{"compound": "hydroxylated monoclinic ZrO₂(1̄11) with 4.5 bridging OH per nm²", "system": "ordered monolayer of the silanetriol C18H40O3Si (O-H* + R-Si(OH)3 → O-Si(OH)2R* + H2O, R = octadecyl)", "method": "r2SCAN+rVV10 on rev-vdW-DF2 geometries", "remark": "this kind of calculation missed its lab check; the silanes aren't cross-linked; at one density or more, includes a rearrangement of the surface; at one density or more, protons moved, so the layer isn't quite the equation's product", "optimal packing density in terms of energy per molecule, comparing 2.25 and 4.51 [molecules/nm²]": 2.25}
{"compound": "bare Ni(111)", "system": "ordered monolayer of the amine C6H7N (R-NH2 → RNH2*, R = phenyl)", "method": "BEEF-vdW on rev-vdW-DF2 geometries", "remark": "this kind of calculation missed its lab check", "surface coverage that minimizes the energy per molecule (out of 3.21, 3.85 and 4.81) [molecules/nm²]": 3.21}